Computed values

crystal & space group & system & functional & remark & result \\
\hline
α-AlF3(01-12) at its sixfold-coordinated site & - & ligand transfer F* + Al(CH3)3 → CH3* + AlF(CH3)2, which hands CH3 to a top Al atom (originally bonded to 6 F), 1.92 nm^2 surface supercell & r2SCAN+rVV10 & - & length of the new C-Al bond in the product 1.95 Å \\
Ir(CH2CHCH2)2(CH2CCH2)* dissociation into Ir(CH2CHCH2)2* and CH2CCH2* on Ir(111) & - & - & harmonic transition-state theory on r2SCAN+rVV10//rev-vdW-DF2 & the same calculation in rev-vdW-DF2 missed its lab check on barriers; only an estimate, as no saddle converged; further bonds break past the saddle & log10 of the forward rate constant in s⁻¹ (200 °C) 12.9; log10 of the forward rate constant in s⁻¹ (300 °C) 12.8; log10 of the forward rate constant in s⁻¹ (400 °C) 12.8; log10 of the backward rate constant in s⁻¹ (300 °C, per site at unit coverages) 8.6 \\
SiH3CH2CHCH2* decomposition to CH2CHCH2* + SiH3* on an Si-terminated MnP-type RhSi(011) slab with axes labelled so that b < a < c & - & - & optB88-vdW//rev-vdW-DF2 & the same calculation in rev-vdW-DF2 missed its lab check; it probably has a faster way to split & activation barrier from the adsorbed reactant 1.71 eV; energy of the transition state relative to the gas-phase reactant 0.60 eV \\
clean (110) facet of W & - & reaction [C7H5O]* + Hf(NMe2)4 → NMe2* + [C7H5O]Hf(NMe2)3* (Hf(NMe2)4 = tetrakis(dimethylamido)hafnium) at a full inhibitor layer of benzaldehyde (bound by benzaldehyde → C7H5O* + ½ H2; 2.0 per nm²), simulation cell cross-section 1.48 nm² & r2SCAN+rVV10 & an unconfirmed saddle & Bader charge of the reacting W atom at the transition state 0.20 e; Bader charge of the reacting O atom at the transition state -1.22 e; Bader charge of the reacting Hf atom at the transition state 2.48 e; Bader charge of the reacting N atom at the transition state -1.17 e \\
Se + La system (two neutral atoms in free space) & - & lowest electronic state found, head-on collision, vs. center-of-mass energy & scalar-relativistic MP2 & not checked against measurements & distance of closest approach (at 1 eV) 1.911 Å; distance of closest approach (at 3 eV) 1.854 Å; distance of closest approach (at 10 eV) 1.716 Å; distance of closest approach (at 100 eV) 1.213 Å; distance of closest approach (at 300 eV) 0.935 Å; distance of closest approach (at 3000 eV) 0.4812 Å \\
dissociation of Rh(acac)3* into Rh(acac)2* and acac* on Rh(111) with 5.1 preadsorbed O atoms per nm² & - & 1.57 nm² cell, acac: acetylacetonate & harmonic transition-state theory on r2SCAN+rVV10//rev-vdW-DF2 & the same calculation in rev-vdW-DF2 missed its lab check on clean surfaces' barriers; the energy of spin polarization is rev-vdW-DF2's; any barrier to entering the layer is left out; DFT didn't follow the whole path; the slab's lower magnetic state isn't used; may be too fast, as any rise to the separated fragments isn't counted & log10 of the reaction probability per collision from the gas (300 °C, if the layer doesn't block it) -0.1 \\
amorphous In-Ga-Zn oxide (In:Ga:Zn = 5:1:3) & - & O atom (bonded to 1 In and 2 Zn; to 1 In and 3 Zn without the defect; 3.22 Å from the defect) at an O vacancy holding one H (charge -1; as H on metal; the missing O was bonded to 1 Ga and 2 Zn; nearest metals In at 1.6 Å, In at 1.8 Å, Zn at 1.9 Å, Zn at 3.5 Å and In at 3.6 Å) & r2SCAN & such values missed their lab check; a learned potential made the glass; it may ionize in a larger cell; metals trap two of the electrons, and in HSE06 such forms are almost never as stable as charge +1; the sign means little, as η is near 1 & quadrupole coupling C_Q of ¹⁷O 4.41 MHz; field-gradient asymmetry η 0.95 \\
F + Mn system (two neutral atoms in free space) & - & lowest-energy state found, separate α and β spatial orbitals & scalar-relativistic PBE0 & unlike r2SCAN's & net number of unpaired spins (0.4 Å apart) 2; net number of unpaired spins (0.7 Å apart) 0.00; net number of unpaired spins (1 Å apart) 0.00 \\
amorphous indium zinc oxide with an atomic In:Zn ratio of 1:3 & - & O atom (bonded to 1 In and 3 Zn; 3.40 Å from the defect) at an O vacancy holding one H (charge +1; as H on metal; the missing O was bonded to 2 In and 1 Zn; nearest metals Zn at 1.8 Å, In at 2.1 Å, Zn at 2.7 Å, In at 2.7 Å and Zn at 2.9 Å) & LAK on r2SCAN geometries & such values missed their lab check; a learned potential made the glass; includes a lasting rearrangement of the glass & quadrupole coupling C_Q of ¹⁷O 3.02 MHz \\
electron-induced dipolar dissociation (DD) of an isolated LiF molecule into Li⁺ and F⁻ & - & - & B2GP-PLYP-D3(BJ)//ωB97X-D3(BJ) & not checked against measurements & thermochemical threshold energy at 0 K 7.93 eV \\
TiIr & P4/mmm, No. 123 & r2SCAN-relaxed structure & LAK + Boltzmann transport with a constant relaxation time & the same calculation in r2SCAN missed its lab check on Hall coefficients for a constant mean free path; the lattice has imaginary phonons at 295 K in one or more functionals; the mean Hall coefficient's sign depends on the scattering that is assumed & ordinary weak-field Hall coefficient at 295 K (negative if electron-like) (field along a) 0.755 ×10⁻¹⁰ m³/C; ordinary weak-field Hall coefficient at 295 K (negative if electron-like) (field along c) 0.428 ×10⁻¹⁰ m³/C; ordinary weak-field Hall coefficient at 295 K (negative if electron-like) (averaged over directions) 0.646 ×10⁻¹⁰ m³/C \\
silanol-terminated SiO2 (α-cristobalite, (101) face) with 4.9 single ≡Si–OH sites per nm² & - & C atom (in CH3O3S; bonded to 3 H and S) of the adsorbed product of the step OH* + MeSO3H → O3SMe* + H2O, areal coverage of 0.61 per square nanometer & r2SCAN ΔSCF on r2SCAN+rVV10 geometries & its lab check passed, but had no case like this; the product may have lower forms & core-level C 1s binding energy (from the vacuum level of the adsorbate-free surface, calibrated to one measured line) 291.78 eV \\
an isolated pair of neutral F and S atoms & - & lowest electronic state found, the interaction energy over the bare nuclei's repulsion & scalar-relativistic r2SCAN & not checked against measurements & screening function (0.35 Å apart) 0.161; screening function (0.4 Å apart) 0.132; screening function (0.45 Å apart) 0.111; screening function (0.5 Å apart) 0.0946; screening function (0.6 Å apart) 0.0688; screening function (0.7 Å apart) 0.0447 \\
*CH2COH → *CHCOH + *H over Ni(111) & - & - & rev-vdW-DF2 & the saddle is mainly another motion than the bond's breaking & C-H distance in the transition state (breaking bond) 1.21 Å; magnitude of the transition state's imaginary frequency (rigid slab) 54 cm-1; net Bader charge on the adsorbate in the transition state -0.41 e; zero-point correction to the forward barrier -0.06 eV \\
peroxide center from intrinsic hole trapping (q = +2) in amorphous indium-gallium-zinc oxide with a metal atom ratio of 1:1:2 & - & located within a few Å of an O atom contributing to the VBM, whose bonds to Zn were originally 1.88, 1.90 and 1.91 Å long & DD-PBE0 & a learned potential made the glass; not checked against measurements, and a related check on crystals missed; one site in one model; includes a lasting rearrangement of the glass & transition level below conduction band (+2/0) 2.27 eV; transition level above valence band (+2/0) 1.19 eV \\
(3-aminopropyl)triethoxysilane adsorbed on bare Ru(0001) & - & molecular adsorption, coverage 0.63 nm⁻² & r2SCAN+rVV10 & this method missed its lab check & adsorption energy (negative if bound) -2.82 eV \\
substitutional F at the O site in amorphous InGaZnO4 quenched at 270 K/ps & - & site: O, original coordination: 2 Zn (1.87, 1.98 Å) + 2 In (2.08, 2.22 Å), Fermi level: CBM, reference states: ½F2 and ½O2 & HSE06 (relaxed in HSE06) & a learned potential made the glass; not checked against measurements; one site in one model & formation energy (charge +1) -0.47 eV \\
first transition state in the aqueous cleavage of the Ge-H bond of Ge(SiH3)2(OH)-H (a cluster model of SiGe) by HF & - & 3 further explicit waters, etchant at 1 mol/L, associative path; at this point: Ge-F forms and 4 H transfers & ωB97M-V/SMD//B3LYP-D4 & - & Ge-H Wiberg bond order (bond to the leaving group) 0.94; intrinsic atomic orbital charge on the central Ge 0.50 e; intrinsic atomic orbital charge on the leaving H -0.09 e; Ge-F Wiberg bond order (forming bond) 0.21 \\
amorphous mixed oxide of indium, gallium and zinc in the atomic proportions 1:3:2 & - & H atom (of a hydroxyl; nearest O at 0.974 and 2.01 Å; its O has Zn at 2.07 Å (which has 4 O), In at 2.12 Å (5 O)) at interstitial H (charge +1; as a hydroxyl; nearest metals Zn at 2.4 Å, Zn at 2.5 Å, In at 2.6 Å, Ga at 2.6 Å and In at 2.7 Å) & HSE06 on r2SCAN geometries & such values missed their lab check, which had only other elements; a learned potential made the glass & quadrupole coupling C_Q of ²H 0.268 MHz; field-gradient asymmetry η 0.03 \\
gaseous CN & - & name: cyano radical & binary-encounter-Bethe (BEB) theory on Hartree-Fock orbitals with an ωB97M-V threshold & not checked against measurements & electron energy at the peak of the ionization cross section 86 eV \\
wurtzite AlN with 4.17% Mg on the cation sublattice and 4.17% O on the anion sublattice & - & single-domain, fully relaxed Al46Mg2N46O2 supercell, one special quasi-random structure & PBEsol & not checked against measurements & elastic constant C11 365 GPa; elastic constant C12 134 GPa; elastic constant C13 107 GPa; elastic constant C33 335 GPa; elastic constant C44 107 GPa \\
wurtzite GaN co-doped with Mg (25% of cation sites) and Ti (25% of cation sites) & - & cell and ions relaxed to zero stress, single Ga24Mg12Ti12N48 SQS cell & r2SCAN+rVV10 & - & effective coordination number of N 3.8; mean bond length of N 1.962 Å \\
YAl3N4 & Cm, No. 8 & magnesium interstitial, chemically ordered alloy & DD-RSH-CAM & a lower state may be missing; this method missed its lab check & transition level above valence band (+2/0) 3.52 eV; transition level below conduction band (+2/0) 0.75 eV \\
zirconium nitride & Fm-3m, No. 225 & hydrogen trapped by the nitrogen vacancy, H neighboring 6 Zr, incl. N vacancy formation, μ_H from H2(g), μ_N from pure N & PBEsol on rescaled r2SCAN geometries & not checked against measurements & solution energy (without zero-point energy) 2.70 eV; solution energy (with zero-point energy from r2SCAN) 2.72 eV \\
the gas-phase reaction Co(CH2CHCH2)(CO)3 → Co(CO)3 + CH2CHCH2 & - & - & a collision-limit estimate on r2SCAN-D4//PBE0-D3(BJ) with Lindemann falloff & not checked against measurements & log10 of an upper bound on the rate constant in s⁻¹ (300 °C, in 100 Pa of N2) -1.5 \\
SnO2 (P42/mnm) with Br on 2.08% of the O sites (1.1×10²¹ cm⁻³) & - & periodic array of neutral dopants, at the undoped r2SCAN lattice, site symmetry m, no spin-orbit coupling & r2SCAN & the same calculation in HSE06 missed its lab check; another form is close in energy, and other methods may prefer it & optical effective mass along c (undoped host with as many electrons in rigid bands) 0.356 m_e; optical effective mass perpendicular to c (undoped host with as many electrons in rigid bands) 0.435 m_e \\
gas-phase ion-pair formation e⁻ + GeCl2(thf) → GeCl2⁻ + THF⁺ + e⁻ & - & thf: tetrahydrofuran & ωB97M-V//ωB97X-D3(BJ) & not checked against measurements & thermochemical threshold energy at 0 K 8.62 eV \\
C2H2 adsorbed on Si-terminated t-WSi2(112) & - & - & detailed balance with unit sticking on r2SCAN+rVV10//rev-vdW-DF2 & the same calculation in rev-vdW-DF2 missed its lab check on binding energies & log10 of the desorption rate constant in s⁻¹ (200 °C) -9.2; log10 of the desorption rate constant in s⁻¹ (300 °C) -4.6; log10 of the desorption rate constant in s⁻¹ (400 °C) -1.3 \\
aqueous [MoO2(C3H3O4)(OH)(H2O)] & - & distorted octahedral, singlet, ligand bound by 2 carboxyl O, protonated at carboxyl O; ligand, in any protonation state: malonate & B3LYP-D4/C-PCM with no outer waters & - & highest harmonic wavenumber 3791 cm-1 \\
brookite TiO2(001) (Pbca, free-standing slab, 6 cation layers) & - & indexed in a 9.2 × 5.4 × 5.1 Å basis, double-sided H2O adsorption, 5 per side per 50 Å² cell & one-shot HSE06 on r2SCAN+rVV10 orbitals and geometries & not checked against measurements; some molecules are loosely bound and turn easily; sensitive to the arrangement of H; one-shot gaps come out too wide in this compound; the k-mesh can miss a band edge & electron affinity (face with the higher vacuum level) 3.15 eV; electron affinity (face with the lower vacuum level) 2.41 eV; calculated band gap (counting any surface states) 4.33 eV \\
antipolar orthorhombic (Pbca) Hf0.5Zr0.5O2 with Y on 3.12% of the cation sites, Gd on 3.12% of the cation sites and compensating vacancies on 1.56% of the O sites & - & stress-free, one quasi-random Hf15Zr15YGdO63 cell & LDA & not checked against measurements & shortest edge of the pseudocubic cell 4.985 Å; middle edge of the pseudocubic cell 5.044 Å; longest edge of the pseudocubic cell 5.207 Å \\
gas-phase reaction PtCl2(tmeda) → PtCl2 + tmeda & - & tmeda: tetramethylethylenediamine & a collision-limit estimate on ωB97M(2)//PBE0-D3(BJ) & not checked against measurements; spin-orbit coupling is treated only roughly & log10 of an upper bound on the high-pressure rate constant in s⁻¹ (200 °C) -18.4; log10 of an upper bound on the high-pressure rate constant in s⁻¹ (300 °C) -11.8; log10 of an upper bound on the high-pressure rate constant in s⁻¹ (400 °C) -7.2 \\